DFT results

When NaAlSe2 [I-42d] (+0.8% uniaxial strain along [110]) is calculated with DFT-r2SCAN, the calculated direct band gap is 3.347 eV.
We ran DFT-HSE06 on BiSbO2Se [Cmmm] (-0.75% biaxial strain in the (001) plane) and found that its calculated direct band gap is 1.678 eV.